{"compound": "ordered In0.875Al0.125As0.375Sb0.625", "space_group": "P3m1, no. 156", "system": "V_Sb^0 (site 5 of 5), 48-atom cell", "method": "DFT (r2SCAN)", "average outward breathing displacement of the defect's nearest neighbours [Å]": -0.592, "displacement d_max of the most displaced host atom [Å]": 1.158}
{"compound": "MgLaSb2", "space_group": "P4/nmm, no. 129", "system": "V_Mg^0, 32-atom cell", "method": "DFT (r2SCAN)", "average outward breathing displacement of the defect's nearest neighbours [Å]": -0.079, "displacement d_max of the most displaced host atom [Å]": 0.200}
{"compound": "Sc5AsTe5", "space_group": "C2/m, no. 12", "system": "V_Sc^0 (site 3 of 3), 33-atom cell", "method": "DFT (r2SCAN)", "average outward breathing displacement of the defect's nearest neighbours [Å]": 0.006, "displacement d_max of the most displaced host atom [Å]": 0.101}
{"compound": "GaAl2P2As", "space_group": "Cm", "system": "neutral P vacancy (next to 3 Al and 1 Ga), 36-atom cell", "method": "DFT (r2SCAN)", "average outward breathing displacement of the defect's nearest neighbours [Å]": -0.166, "displacement d_max of the most displaced host atom [Å]": 0.402}
{"compound": "Ge6SSeTe4", "space_group": "P1, no. 1", "system": "V_Te^0 (site 1 of 4), 24-atom cell", "method": "DFT (r2SCAN)", "average outward breathing displacement of the defect's nearest neighbours [Å]": -0.235, "displacement d_max of the most displaced host atom [Å]": 1.218}
{"compound": "CdZn5S4Se2", "space_group": "Pm, no. 6", "system": "S_Se^0 (site 1 of 2), 24-atom cell", "method": "DFT (r2SCAN)", "average outward breathing displacement of the defect's nearest neighbours [Å]": -0.075, "displacement d_max of the most displaced host atom [Å]": 0.096}
{"compound": "AgCuNiSn", "space_group": "P2_1/m, no. 11", "system": "V_Cu^0, 32-atom cell", "method": "DFT (r2SCAN)", "average outward breathing displacement of the defect's nearest neighbours [Å]": -0.037, "displacement d_max of the most displaced host atom [Å]": 0.180}
{"compound": "Nb3V2N5", "space_group": "P-6m2, no. 187", "system": "v_V^0, 40-atom cell", "method": "DFT (r2SCAN)", "average outward breathing displacement of the defect's nearest neighbours [Å]": 0.107, "displacement d_max of the most displaced host atom [Å]": 0.146}